{"formula": "Mo(110)-(2×1)-O (θ = 1/2, 3-fold hollow sites)", "case": "surface Mo atom (bonded to H, 2 O and 10 Mo; 1.1 Å below the adsorbate-free surface's top heavy atom) beside reacted SiH2(NEt2)2 (split into C8H21N2Si (on O) and H (on Mo)), θ = 0.55 nm⁻²", "xc": "r2SCAN+rVV10", "remark": "other products may be lower", "Mo–H bond length [Å]": 2.00, "shortest Mo–O bond length [Å]": 2.04, "Mo-O bond length (max) [Å]": 2.21, "shortest Mo–Mo bond length [Å]": 2.64, "longest Mo–Mo bond [Å]": 3.19}